First-principles data

formula & symmetry & system & theory & energy of formation [eV] \\
\hline
tetragonal Cd$_{4}$STe$_{3}$ & P$\bar{4}$m2, no. 115 & neutral vacancy on the Cd sublattice (next to 2 S and 2 Te), 32-site supercell, all Δμ = 0 relative to the elemental phases & r²SCAN & 3.24 \\